Calculated properties

With DD-PBE0 on HSE06 geometries, we obtain for an iridium substitutional on silicon in 4H-silicon carbide (space group P6_3mc, No. 186) (4H polytype, charge 0, spin 1/2, on the hexagonal site of Si, about Cs symmetry) a total spin population on the C atoms of 0.41 electrons, a total spin population on the Ir atoms of 0.37 electrons and a total spin population on the Si atoms of 0.22 electrons.

With r2SCAN on HSE06 geometries, we obtain for C on O's site next to Ga on Hf's site in HfZrO4 (space group Pc) (polar orthorhombic phase, Hf and Zr in alternate (001) planes, charge 0, spin 1/2, on the O site with 2 Hf and 1 Zr at a mean 2.11 Å, about C1 symmetry) (remark: this charge is never the stable one) a total spin population on the C atoms of 0.76 electrons, a total spin population on the Ga atoms of 0.01 electrons, a total spin population on the Hf atoms of 0.01 electrons, a total spin population on the O atoms of 0.21 electrons and a total spin population on the Zr atoms of 0.01 electrons.

With HSE06, we obtain for a carbon substitutional on oxygen neighboring a fluorine substitutional on oxygen in hafnium oxide (HfO2) (space group Pca2_1, No. 29) (charge +2, spin 1/2, on the O site with 3 Hf at a mean 2.10 Å and the O site with 3 Hf at a mean 2.10 Å, about C1 symmetry) (remark: the electron may be partly the host's own) a total spin population on the C atoms of 0.63 electrons, a total spin population on the F atoms of 0.02 electrons, a total spin population on the Hf atoms of 0.13 electrons and a total spin population on the O atoms of 0.22 electrons.

With DD-PBE0 on HSE06 geometries, we obtain for Mg on C's site next to a vacancy of C in C (space group Fd-3m) (charge -2, spin 1, about D3d symmetry) a total spin population on the C atoms of 1.95 electrons and a total spin population on the Mg atoms of 0.05 electrons.